Computed values

Crystal; Symmetry; Case; Theory; Remark; Isotropic HFCC of ²⁹Si [MHz]; Anisotropic HF interaction constant b for ²⁹Si (defined by A∥ = a + 2b) [MHz]
diamond cubic Si; Fd3̄m; point defect Caᵢ, charge 0, spin 1, about C3v symmetry, nucleus: Si with 4 Si at 2.34 to 2.36 Å, 4.56 Å from the atom with the most spin, mean of 6 alike; DD-PBE0 on HSE06 geometries; "probably depends on the cell's size; rough, as it's sensitive to the k-mesh; the isotropic part lacks core polarization"; -16.9; 0.06
β-Si₃N₄; -; (Ti_Si–Si_N) defect complex, charge 0, spin 1/2, on the N site with 3 Si at a mean 1.73 Å, about Cs symmetry, nucleus: Si with 4 N at 1.72 to 1.73 Å, 3.53 Å from the atom with the most spin, mean of 2 alike; DFT-HSE06; the isotropic part lacks core polarization; -13.1; -0.64
3C-SiC; F-43m; C on Si's site next to interstitial H, 3C polytype, charge 0, spin 1/2, about C3v symmetry, nucleus: Si with 4 C at 1.87 to 1.95 Å, 3.06 Å from the atom with the most spin, mean of 6 alike; r2SCAN on HSE06 geometries; the isotropic part lacks core polarization; -12.4; -1.96
alpha-quartz SiO₂; -; (N_O–Hf_Si) defect complex, charge +2, spin 1/2, about C1 symmetry, nucleus: Si with 3 O at 1.58 to 1.70 Å and 1 N at 1.80 Å, 1.8 Å from the atom with the most spin; PBEsol on HSE06 geometries; the isotropic part lacks core polarization; 10.6; -1.57
Si2N2O; Cmc21; Al on Si's site next to Al on Si's site, charge -1, spin 1/2, about C1 symmetry, nucleus: Si with 1 O at 1.63 Å and 3 N at 1.71 to 1.73 Å, 4.33 Å from the atom with the most spin; r2SCAN on HSE06 geometries; the isotropic part lacks core polarization; -4.67; -0.66
zinc-blende SiGe; F-43m; Pt on Si's site, an ordered alloy, charge +1, spin 1/2, about C3v symmetry, nucleus: Si with 4 Ge at 2.40 Å, 7.8 Å from the atom with the most spin, mean of 3 alike; DFT-HSE06; "sensitive to the k-mesh; the isotropic part lacks core polarization"; -5.58; -1.60